[PET-MAD-S 1.6 (machine-learned potential)] orthorhombic Y2Cu2Zn (Immm): incompressibility = 74 GPa
[PET-MAD-S 1.6 (machine-learned potential)] cubic CaCdCu4 (F-43m): incompressibility = 80 GPa